Computed values

Task: estimate the r2SCAN meta-GGA result for In2Na (P6_3/mmc, no. 194).
Answer: compression modulus 32 GPa